First-principles data

rev-vdW-DF2//r2SCAN+rVV10 run on hydroxyl-terminated α-Al2O3(0001), 15.3 bridging OH per nm², reaction O-H* + Si2Cl6 → O-Si(SiCl3)Cl2* + HCl (first ligand exchange; SiCl3 = trichlorosilyl), in-plane supercell area 1.37 nm² (remark: r2SCAN+rVV10 missed its lab check on barriers; a more strongly bound state lies off this path) finished: activation barrier (from the adsorbed state) = 0.70 eV, overall barrier (largest rise from any state to a later one, desorption included) = 0.70 eV
HSE06 on r2SCAN geometries run on In-Ga-Zn oxide (amorphous, 1:1:4 metal atomic ratio), Ga atom (bonded to 4 O at 1.79 to 1.90 Å), pristine structure from quench run 4 (remark: such values missed their lab check; a learned potential made the glass; the sign means little, as η is near 1) finished: quadrupole coupling C_Q of ⁷¹Ga = 15.0 MHz
RPBE//r2SCAN+rVV10 run on In2O3 in its bulk form (space group Ia-3), etch reaction 1/2 In2O3(s) + 3 HCl(g) + THF(g) → InCl3(THF)(g) + 1.5 H2O(g) (remark: only r2SCAN+rVV10 has a lab check's verdict; the last uptake includes an O atom's return to its site) finished: overall reaction energy per atom removed = -1.81 eV
DFT (PBEsol) run on zirconium trialuminide (space group I4/mmm, tetragonal), Ti dopant on an Al site (Ti(Al)), Al 4d site, D0_23 structure (remark: not checked against measurements) finished: formation energy relative to that of Ti's most stable site (extreme Al-rich limit, where a native defect costs no energy) = 3.04 eV, formation energy relative to that of Ti's most stable site (extreme Zr-rich limit, where a native defect costs no energy) = 0.26 eV, formation energy relative to that of Ti's most stable site (chemical potentials midway between their two extremes) = 1.31 eV